1. α-PbO2-type TiO2 supercell of 16 formula units with 1 Ti replaced by Gd and another 1 by Ta, space group P1, fully optimized lattice, most stable atomic arrangement found: r2SCAN+rVV10 (remark: not checked against measurements; the α-PbO2-type cell is partly reconstructed; the α-PbO2-type cell's phonons weren't tested) mean bond length of Ti 1.939 Å, effective coordination number of Ti 5.4, mean bond length of Ta 1.982 Å, effective coordination number of Ta 5.6, mean bond length of Gd 2.228 Å, effective coordination number of Gd 5.9
2. anatase cell of 16 TiO2 units with 1 La and 1 P occupying Ti positions, space group P1, fully optimized lattice, most stable atomic arrangement found: r2SCAN+rVV10 (remark: not checked against measurements) mean bond length of Ti 1.936 Å, shortest bond of Ti 1.724 Å, effective coordination number of Ti 5.6, largest displacement of Ti from its ideal site 0.35 Å, mean bond length of La 2.309 Å, shortest bond of La 2.217 Å
3. anatase-structured TiO2–GeO2 ordered as a (100) superlattice, 2 and 2 cation planes in turn, stress-free, space group Pmna: r2SCAN+rVV10 (remark: not checked against measurements) mean bond length of Ti 1.931 Å, shortest bond of Ti 1.901 Å, effective coordination number of Ti 6, largest displacement of Ti from its ideal site 0.03 Å, mean bond length of Ge 1.902 Å, shortest bond of Ge 1.880 Å